compound & symmetry & system & method & mean density of states in a window of roughly ±0.2 eV centred on E_F [states/eV per atom] \\
\hline
GaNiLa & P63/mmc, #194 & (11-20) slab, 6.4 Å thick film & r²SCAN & 0.976 \\